We ran optB88-vdW on Ag2SrSe2 (P-3m1) and found that its elastic Debye temperature is 192.8 K.
We ran GGA-PBEsol on Ti2SeS (Imma) (on the lattice of Zr2SeS) (remark: without LO-TO splitting) and found that its top optical phonon is 307 cm-1.
When ScPtRhZn (I-4m2) is calculated with GGA-PBEsol, the lowest optical phonon at the zone centre (negative if imaginary) is 140.6 cm⁻¹.
We ran r2SCAN meta-GGA on InGaY2N4 (R3m) and found that its energy of formation is -0.9 eV/atom.
When Sn2Ti3S5Se5 (P3m1) (at 6 GPa) is calculated with r2SCAN+SOC, the density of states within about 0.4 eV of the Fermi level is 0.229 states/eV per atom.
We ran r2SCAN meta-GGA on RaSrO2 (R-3m) and found that its lattice constant a is 3.834 Å, its lattice constant c is 19.02 Å, its density is 7.112 g/cm³, its mean distance to the nearest neighbour is 2.683 Å and its mean distance from O to its 6 nearest neighbours is 2.725 Å.
We ran EAM (force field) on Ti2CuAl5 (Cmmm) and found that its shear modulus (Hill average) is 31.23 GPa, its Young's modulus (Hill average) is 80.94 GPa, its Poisson's ratio (Hill average) is 0.296, its longitudinal speed of sound in a polycrystal is 5.372 km/s, its transverse speed of sound in a polycrystal is 2.893 km/s and its elastic Debye temperature is 378.7 K.
We ran r2SCAN meta-GGA on Al2NP (Pmn2_1) (+1.5% biaxial strain in the (001) plane) and found that its lattice constant a is 3.476 Å, its lattice constant b is 6.263 Å, its lattice constant c is 5.487 Å, its density is 2.751 g/cm³, its mean distance to the nearest neighbour is 2.030 Å and its shortest distance from Al to its first shell of neighbours is 1.929 Å.